When a Pca2_1 ZrO₂(001) ferroelectric capacitor with IrAl(110) top and bottom electrodes in short circuit (8 cation planes thick, CsCl-type IrAl strained to fit the film, abrupt single-domain model, polarization counted from cubic fluorite) is calculated with LDA on r²SCAN+rVV10 geometries (remark: the same calculation in HSE06 missed its lab check), the φBn at the interface where P points from the film into the electrode is 1.88 eV. When a ferroelectric Pca2_1 Hf₀.₅Zr₀.₅O₂(001) film sandwiched between Mo(110) electrodes under short-circuit conditions (8 cation planes thick, ordered alloy, bcc Mo strained to fit the film, abrupt single-domain model, polarization counted from cubic fluorite, with Nb in place of the metal of the electrode's first plane at its top interface, polarized away from the top interface) is calculated with LDA on r²SCAN+rVV10 geometries (remark: the same calculation in HSE06 missed its lab check), the electron injection barrier at the electrode from which the polarization points away is 0.80 eV, the φBn at the interface where P points from the film into the electrode is 1.34 eV, the hole injection barrier at the electrode from which the polarization points away is 3.20 eV and the p-type SBH (polarization into the interface) is 2.65 eV. When a shorted capacitor of wurtzite Ga0.67Sc0.33N (0001) between Hf(0001) electrodes (8 cation planes thick, ordered alloy with zigzag chains of the rarer cation, hcp Hf strained to fit the film, single domain) is calculated with PBEsol with a finer k-mesh on r²SCAN+rVV10 geometries (remark: the same calculation in HSE06 missed its lab check; an interface reacted; rough, as the potential in the film isn't linear), the electron injection barrier at the electrode from which the polarization points away is 0.68 eV, the φBn at the interface where P points from the film into the electrode is 1.04 eV, the hole injection barrier at the electrode from which the polarization points away is 2.30 eV and the p-type SBH (polarization into the interface) is 1.94 eV. We ran RPBE on r²SCAN+rVV10 geometries on a shorted MIM capacitor with a wurtzite Al₀.₆₇Sc₀.₃₃N(0001) dielectric and Pt(111) electrodes (8 cation planes thick, ordered alloy with zigzag chains of the rarer cation, fcc Pt strained to fit the film, single domain, with 1/3 O added for each outermost cation at its top interface, polarized away from the top interface) (remark: the same calculation in HSE06 missed its lab check; an interface reacted) and found that its electron injection barrier at the electrode from which the polarization points away is 1.35 eV, its φBn at the interface where P points from the film into the electrode is 2.00 eV, its hole injection barrier at the electrode from which the polarization points away is 1.73 eV and its p-type SBH (polarization into the interface) is 1.07 eV. When a shorted capacitor of wurtzite ZnO (0001) between Re(0001) electrodes (8 cation planes thick, hcp Re strained to fit the film, single domain) is calculated with PBEsol with a finer k-mesh on r²SCAN+rVV10 geometries (remark: the same calculation in HSE06 missed its lab check; an interface reacted; a band edge is near the Fermi level in r2SCAN+rVV10, so carriers may spill into the film), the electron injection barrier at the electrode from which the polarization points away is -0.92 eV, the φBn at the interface where P points from the film into the electrode is -0.20 eV, the hole injection barrier at the electrode from which the polarization points away is 1.63 eV and the p-type SBH (polarization into the interface) is 0.91 eV. When a shorted capacitor of wurtzite Al0.67Sc0.33N (0001) between Ti-ended TiN(111) electrodes (8 cation planes thick, ordered alloy with zigzag chains of the rarer cation, rock-salt TiN strained to fit the film, single domain, with Y in place of all the outermost cations at its top interface, polarized toward the top interface) is calculated with PBEsol with a finer k-mesh on r²SCAN+rVV10 geometries (remark: the same calculation in HSE06 missed its lab check; the electrode is strained by up to 5.6%; an interface reacted), the electron injection barrier at the electrode from which the polarization points away is 0.57 eV, the φBn at the interface where P points from the film into the electrode is 0.84 eV, the hole injection barrier at the electrode from which the polarization points away is 2.31 eV and the p-type SBH (polarization into the interface) is 2.04 eV. We ran PBEsol on r²SCAN+rVV10 geometries on a ferroelectric Pca2_1 Hf₀.₅Zr₀.₅O₂(111) film sandwiched between Ru(0001) electrodes under short-circuit conditions (6 cation planes thick, ordered alloy, hcp Ru strained to fit the film, abrupt single-domain model, polarization counted from cubic fluorite, with W in place of the metal of the electrode's first plane at its top interface, polarized away from the top interface) (remark: the same calculation in HSE06 missed its lab check) and found that its electron injection barrier at the electrode from which the polarization points away is 1.32 eV, its φBn at the interface where P points from the film into the electrode is 1.76 eV, its hole injection barrier at the electrode from which the polarization points away is 2.68 eV and its p-type SBH (polarization into the interface) is 2.24 eV. We ran PBEsol with a finer k-mesh on r²SCAN+rVV10 geometries on a ferroelectric Pca2_1 ZrO₂(001) film sandwiched between Cu(111) electrodes under short-circuit conditions (8 cation planes thick, fcc Cu strained to fit the film, abrupt single-domain model, polarization counted from cubic fluorite) (remark: the same calculation in HSE06 missed its lab check) and found that its φBn at the interface where P points from the film into the electrode is 2.20 eV and its p-type SBH (polarization into the interface) is 1.64 eV. When a shorted MIM capacitor with a wurtzite Al₀.₈₆B₀.₁₄N(0001) dielectric and Rh(111) electrodes (8 cation planes thick, ordered alloy with zigzag chains of the rarer cation, fcc Rh strained to fit the film, abrupt single-domain model) is calculated with RPBE on r²SCAN+rVV10 geometries (remark: the same calculation in HSE06 missed its lab check), the electron injection barrier at the electrode from which the polarization points away is 3.27 eV, the φBn at the interface where P points from the film into the electrode is 2.45 eV, the hole injection barrier at the electrode from which the polarization points away is 1.21 eV and the p-type SBH (polarization into the interface) is 2.03 eV. When the short-circuited Pt/o-Hf₀.₅Zr₀.₅O₂/Pt heterostructure (polar Pca2_1 phase, all layers (111)-oriented) (6 cation planes thick, ordered alloy, fcc Pt strained to fit the film, abrupt single-domain model, polarization counted from cubic fluorite, with 1 O removed for each outermost cation at its top interface, polarized toward the top interface) is calculated with RPBE on r²SCAN+rVV10 geometries (remark: the same calculation in HSE06 missed its lab check; an electrode reconstructed; the film became polar in the plane at an interface), the electron injection barrier at the electrode from which the polarization points away is 1.96 eV, the φBn at the interface where P points from the film into the electrode is 1.09 eV, the hole injection barrier at the electrode from which the polarization points away is 2.14 eV and the p-type SBH (polarization into the interface) is 3.01 eV. We ran HSE06 band edges on the r²SCAN+rVV10 line-up on (001)-oriented tetragonal P4mm BaTiO₃ sandwiched between SrO-terminated SrRuO₃(001) (bottom) and Ag(001) (top), with the electrodes shorted (17 cation planes thick, ending in TiO2, cubic perovskite SrRuO3 and fcc Ag strained to fit the film, abrupt single-domain model, polarized away from the top interface, reached by spontaneous reversal from the opposite polarity) (remark: this method missed its lab check; sensitive to spin; carriers spilled into the film in r2SCAN+rVV10, so barriers and fields reflect a pinned band edge, not the interface) and found that its electron injection barrier at the electrode from which the polarization points away is 0.37 eV, its φBn at the interface where P points from the film into the electrode is 0.53 eV, its hole injection barrier at the electrode from which the polarization points away is 2.97 eV and its p-type SBH (polarization into the interface) is 2.80 eV. When a shorted capacitor of polar (Pca21) ZrO2 (001) between Ti-ended TiN(111) electrodes (8 cation planes thick, rock-salt TiN strained to fit the film, abrupt single-domain model, polarization counted from cubic fluorite, with 1/2 F added for each outermost cation at its top interface, polarized toward the top interface) is calculated with TASK on r²SCAN+rVV10 geometries (remark: the same calculation in HSE06 missed its lab check), the electron injection barrier at the electrode from which the polarization points away is 1.05 eV, the φBn at the interface where P points from the film into the electrode is 1.04 eV, the hole injection barrier at the electrode from which the polarization points away is 4.10 eV and the p-type SBH (polarization into the interface) is 4.11 eV.